Computed values

At the PET-OMAD-S (machine-learned potential) level, Mg2Hg2S3Se [No. 160] shows a lowest zone-centre optic mode frequency (negative when imaginary) of 20.18 cm^-1. In the lab, Bi2O3 (phase not stated) shows a band gap of 2.8 eV (300 K, direct). At the DFT (LDA) level, Bi2O3 [No. 160] shows a calculated bandgap of 2.30 eV. According to DFT-r2SCAN, CrPd9Ag2 [No. 123] (spins ferromagnetic) has a calculated bandgap of 0.00 eV. According to DFT-HSE06, MgIr2Sn2 [No. 164] has a volume per atom of 18.6 Å³ per atom. According to DFT-r2SCAN, Zr3Ti2Si3 [No. 63] has a theoretical density of 5.253 g/cc, a mean NN distance of 2.602 Å, a unit cell dimension a of 3.793 Å, a unit-cell edge length b of 11.30 Å, a cell length c of 13.39 Å and a mean distance between the titanium site and the 4 closest atoms of 2.545 Å. At the DFT-r2SCAN level, Pb3SnSeTe2S [No. 42] shows a reciprocal of the direction-averaged inverse hole effective mass of 0.103 m₀. According to DFT-r2SCAN, MgHg2Hf3Ti3Ag3 [Cmm2] has a volume per atom of 19.1 Å³ per atom. At the r2SCAN+rVV10 level, Pb2NiO3F [No. 129] shows an E_form of -1.43 eV atom⁻¹. According to DFT-r2SCAN, RaP2O6 [No. 162] has a volume per atom of 12.2 Å³ per atom. According to DFT-PBEsol, K2CdGeO4 [I-4] has a G_Hill of 15.09 GPa, a Hill Young's modulus E_H of 41.13 GPa, a c11 of 113.3 GPa, a c12 of 33.44 GPa and a c13 of 46.87 GPa. At the DFT-r2SCAN level, NaRhSe2 [R-3m] shows a calculated direct band gap of 1.062 eV. According to rVV10, B2 CoFe has an element-resolved orbital moment for the most magnetic element of 0.060 μB. At the DFT-PBEsol level, In2Al4As3Bi3 [P3m1] shows an E_form of -0.06 eV atom⁻¹. At the r2SCAN+rVV10 level, MoSn2S4Se2 [No. 12] (-1% biaxial strain in the (001) plane) shows a volume per atom of 22.7 Å³ per atom. At the PET-OMat-S (machine-learned potential) level, Cd4S3Te [No. 12] shows a lowest zone-centre optic mode frequency (negative when imaginary) of -36.32 cm^-1. At the OFR2 level, Cr2RuPt [No. 47] (remark: doubtful: it includes the strain energy of another functional's geometry) shows an E_form of -0.01 eV atom⁻¹. According to SOGGA11-X, Ga2AsBi [I-42d] (remark: doubtful: the cell isn't fully relaxed) has a volume per atom of 26.9 Å³ per atom. At the DFT-PBEsol level, CsRb2ReO4 [I-42m] shows a volume per atom of 21.4 Å³ per atom. At the AM05 level, Co2Pd3Ni [No. 12] shows a magnetization M of 0.91 μ_B/atom. At the DFT-r2SCAN level, Ba2Rh2Zn [No. 15] shows an E_form of -0.31 eV atom⁻¹. At the PET-MAD-S 1.6 (machine-learned potential) level, Pd3Se4 [No. 12] shows a volume per atom of 19.8 Å³ per atom. At the DFT (LDA) level, TlIrS2 [No. 194] shows a c33 of 78.36 GPa, a c44 of 23.65 GPa, a ν_H of 0.358, a polycrystalline P-wave velocity of 3.443 km s⁻¹, a polycrystalline shear wave velocity of 1.617 km s⁻¹ and an elastic-constant Debye temperature T_D of 201.7 K. According to MACE-MPA-0 (machine-learned potential), CuPd4Se [C2/m] has a bulk modulus K of 125 GPa. According to DFT-r2SCAN, CsCaI3 [No. 63] (on the lattice of CsPbI3) has a calculated bandgap of 4.02 eV.